formula; symmetry; functional; remark; result; observed
Sc₂Fe; I4/mcm, tetragonal; DFT (PBE); -; formation energy per atom -0.08 eV atom⁻¹; -
Tl2SiS3; P-1; DFT (PBE); -; "ρ_calc 4.61 g/cm^3; energy above the lowest-energy combination of other phases -24 meV/atom; cohesive energy 3.56 eV atom⁻¹"; Tl2SiS3 (triclinic, P-1): density = 5.62 g/cm³ (experimental density)
K3SeF; Pm-3m; r2SCAN meta-GGA; -; mean atomic volume 26.4 Å3/atom; -
PbPdCl₆; R-3m, rhombohedral; r2SCAN+rVV10; -; formation energy per atom -0.87 eV atom⁻¹; -
AgCoF₃; P-1, triclinic; r2SCAN+U; the magnetic order is undecided; magnetic moment 0.00 μB per atom; -
CsCaSb; P6₃/mmc, hexagonal; DFT (PBE); -; magnetic moment 0.00 μB per atom; -
manganese disulphide; R-3m, rhombohedral; r2SCAN+rVV10; the magnetic order is undecided; "largest atomic magnetic moment 3.00 μ_B; magnetisation μ_0M 0.58 T; ferromagnetic stabilization energy relative to the lowest competing magnetic order 0.3 meV per magnetic atom"; MnS2 (pyrite, Pa-3): ordered moment = 5 μB (for Mn)
Cs₃FeO₄; P-42m, tetragonal; r2SCAN+U; -; mean atomic volume 46.3 Å3/atom; -
Ir2GeSi; P21/m; r2SCAN meta-GGA; -; mean atomic volume 14.9 Å3/atom; -
CsLiCrO4; F-43m; r2SCAN+rVV10; -; formation energy per atom -2.14 eV atom⁻¹; -
RbK₂Ag₃As₂; R-3m, rhombohedral; DD-RSH-CAM with spin-orbit coupling; -; computed electronic band gap 1.97 eV; -
disodium ditelluride; P6₃/mmc, hexagonal; r2SCAN+rVV10; -; magnetic moment 0.00 μB per atom; -